Q: What does r2SCAN+rVV10 give for the etch step (*Si)2(*SiCl)SiCl + Br2(g) → (*Si)2SiBrCl + *SiBrCl (Br2 breaking the Si-Si dimer bond) on Si(100)-2×1 with the dangling bond of every dimer atom saturated by one Cl (1.18 nm² cell) (remark: not checked against measurements)?
A: The ΔE$_{ads}$ prior to reaction (< 0 when bound) is -0.21 eV.